First-principles data

[PBEsol] YLaK2O4 in P2/m: hole eff. mass (directional harmonic avg.) = 1.149 m₀, G_H = 44.45 GPa, Hill Young's modulus E_H = 112.2 GPa, ν_H = 0.262, speed of sound (longitudinal, polycrystalline) = 5.516 km/s